Simulation summary

* tetragonal Ruddlesden-Popper Sr3Hf2O7: DFT (PBEsol) electron band mass 0.49 m0
* sulvanite-type Cu3NbS4: DFT (PBE) electron band mass 1.27 m0